the reaction MoO2Br2* + Zn* → MoO2Br* + ZnBr* on Mo(110) by optB88-vdW//rev-vdW-DF2 (remark: the same calculation in rev-vdW-DF2 missed its lab check; only an estimate, as no saddle converged) → activation barrier from the separately adsorbed reactants 1.31 eV